Calculated properties

formula, symmetry, case, lab value, theory, remark, result
CaPtAs, Pmc21, "(110) surface, 3.9 Å film", -, r2SCAN+rVV10+SOC, doubtful: it includes the strain energy of another functional's geometry, surface formation energy 0.98 J/m^2
Mg3In2Ga(010), "Cmmm, no. 65", 20.4 Å film, -, hybrid DFT (HSE06), doubtful: it includes the strain energy of another functional's geometry, surface formation energy 0.65 J/m^2
LiAuS2, "C2/m, no. 12", -, -, AM05, -, average volume per atom 19.4 A^3/atom
CdO(10-10), "P63/m, no. 176", 19.7 Å film, "CdO (Fm-3m): mean surface energy = 0.5 J/m² (rough surface enthalpy from heat of dissolution of powder, heat of solution calorimetry)", DFT-PBEsol, -, surface formation energy 0.81 J/m^2
ZrSn3Te4S4, "P2/m, no. 10", -, -, MACE-MPA-0 (machine-learned potential), doubtful: it includes the strain energy of another functional's geometry, alloy formation enthalpy from the P2/m parent compounds ZrSn3S8 and ZrSn3Te8 24.40 meV atom⁻¹
RbTe, "P-62m, no. 189", "P incorporated on the Te sublattice (site 2 of 2), 1 in 18", -, DFT (r2SCAN), "doubtful: the cells may differ in a second way, such as a distortion that only some of them made, so their differences needn't come from the stated change", substitution energy 2.14 eV
Ta5Mo, P-3m1, "(10-10) surface, 4.0 Å film", -, PBEsol+DMFT, -, calculated energy band gap 0.00 eV
Cr3Si-type Mo3Sn, -, "Hf incorporated on the Mo sublattice, 1 in 24", -, PET-OMat-S (machine-learned potential), -, substitution energy -0.61 eV
YCu2Zn, "Pnma, no. 62", -, -, DFT (r2SCAN), -, unit-cell edge length a 6.891 angstrom; cell length b 4.111 angstrom; cell parameter along the c axis 9.360 angstrom; volumetric mass density 7.048 g/cm³; ⟨dNN⟩ 2.556 angstrom; shortest interatomic distance 2.492 angstrom
TiRuRhIn(110), "F-43m, no. 216", 8.8 Å film, -, DFT (r2SCAN), -, DOS near EF (about ±0.2 eV) 0.533 states/eV per atom
Gd2Hf2O7, Fd-3m, -, -, RS-DDH, -, calculated largest Eg near the Fermi energy 5.277 eV; calculated occupied-unoccupied gap 5.277 eV; max. atomic spin moment ms 6.927 μ_B
In3AlP4, R-3m, -, -, DFT-PBEsol, -, average volume per atom 19.2 A^3/atom
NiCu, -, "film, in (001) orientation,, about 12 Å thick, with Ag for the outermost Cu", -, hybrid DFT (HSE06), doubtful, workfunction 4.04 eV
Rb2NaRhF6(110), "Fm-3m, no. 225", 9.0 Å film, -, hybrid DFT (HSE06), -, ⟨dNN⟩ 2.168 angstrom; film thickness (nucleus to nucleus) 8.637 angstrom; shortest interatomic distance 1.937 angstrom
Al3As2Sb, P63mc, "(10-10) surface, 10.7 Å film", -, hybrid DFT (HSE06), -, calculated smallest direct gap 1.463 eV
Pd5S2, "P-1, no. 2", "neutral vacant S site, 28-atom cell, S-rich", -, r2SCAN+SOC, doubtful: it includes the strain energy of another functional's geometry, E_f 1.64 eV
Ba3Bi4O12, Im-3, "neutral O vacancy, 38-atom cell", -, DFT (r2SCAN), -, DOS near EF (about ±0.4 eV) 0.080 states/eV per atom
La2Ni3Si2(100), "C2/m, no. 12", 9.5 Å film, -, DFT (LDA), -, calculated energy band gap 0.00 eV
Cu2CdGeS2Se2, Fmm2, -, -, DFT-PBEsol, -, average volume per atom 21.0 A^3/atom
PtSeTe, "P-3m1, no. 164", "neutral vacant Pt site (next to 3 Se and 3 Te), 36-atom cell", -, DFT (LDA), -, DOS near EF (about ±0.4 eV) 0.382 states/eV per atom
Hf3Zr4Sc5Co2Bi4, "Amm2, no. 38", -, -, EV93, -, calculated energy band gap 0.00 eV
V5Al(100), "Cmmm, no. 65", 4.3 Å film, -, hybrid DFT (HSE06), -, calculated energy band gap 0.00 eV
MnIr2Ni6(010), "P-1, no. 2", 8.5 Å film, -, DFT (r2SCAN), not the ground state, workfunction 4.72 eV
Ti4Mn2Rh4Au2Al3Ga, "Fmm2, no. 42", -, -, PET-OMat-S (machine-learned potential), -, average volume per atom 14.4 A^3/atom